Within r2SCAN+rVV10, the reaction H2O(g) → OH* + H* (dissociative adsorption) at the two atoms of one dimer (bare Si and bare Si) on otherwise H-covered 3C-SiC(001)-2×1 (in-plane supercell area 1.52 nm²) is found to have a r(O-Si), bond formed, in the product geometry of 1.64 angstrom and a r(H-Si), bond formed, in the product geometry of 1.49 angstrom.